Calculated properties

1. ordered Mg0.5Hg0.25Zn0.25O [Amm2]: DFT (PBE) CBM effective mass 0.22 m₀
2. ordered Hf0.4Zr0.6O2 [R-3m], at 10 GPa: DFT (PBE) CBM effective mass 0.97 m₀
3. BaF2 [Pnma], on the lattice of PbF2: DFT (PBEsol) CBM effective mass 0.69 m₀
4. ordered Ga0.5Al0.5P0.5As0.5 [P3m1], +1% biaxial strain in the (0001) plane: DFT (PBEsol) CBM effective mass 0.15 m₀
5. ordered MgSn0.5Ge0.5O3 [R3]: DFT (PBE) CBM effective mass 0.31 m₀
6. SrTiN2 [P4/nmm], at 20 GPa: AM05 (remark: doubtful) CBM effective mass 0.15 m₀
7. BiGe2SbTe5 [P3m1]: DFT (LDA) CBM effective mass 0.09 m₀
8. CdZnGeO4 [Imma]: DFT (PBEsol) CBM effective mass 0.20 m₀
9. ordered Mg2Cd0.5Zn0.5As2 [Pm]: DFT (PBEsol) (remark: doubtful) CBM effective mass 0.05 m₀
10. ordered In0.25Ga0.75Se0.25S0.75 [P3m1]: PBE+D3(BJ) CBM effective mass 0.16 m₀
11. CsAu3O2 [P-3m1]: PBE+D3 (remark: doubtful) CBM effective mass 1.58 m₀
12. LaBi2FeO6 [R3]: DFT (r2SCAN) (remark: doubtful) CBM effective mass 4.13 m₀